Computed values

We ran DFT-PBEsol on KAg3SnSe4 (P-43m) and found that its harmonic mean of the directional hole effective masses is 0.707 m_e, its c11 is 29.57 GPa, its c12 is 22.95 GPa and its c44 is -3.37 GPa.